Calculated properties

Within PBEsol ΔSCF on r2SCAN+rVV10 geometries, a surface W atom (bonded to 10 W, and to Co of the adsorbate; level with the adsorbate-free surface's top heavy atom; one of 4 alike) beside the adsorbed product of the step CoCp2 → Co(C5H5)* + C5H5* on W(110) (clean surface) (adsorbate coverage of 0.88 per nm²) (remark: its lab check passed, but had no case like this; the product may have lower forms) is found to have a core-level W 4f7/2 binding energy (from the Fermi level, calibrated to one measured line) of 31.25 eV and a core-level W 4f7/2 binding-energy shift (relative to the substrate's own line) of -0.14 eV.